Formula & Space group & System & Functional & Valence-band DOS mass m*$_{DOS}$ based on HSE06 band energies [mₑ] \\
\hline
NaH (sodium hydride) & P6$_{3}$/mmc, No. 194 & carriers: holes & PBEsol, with HSE06's band energies & 1.73 \\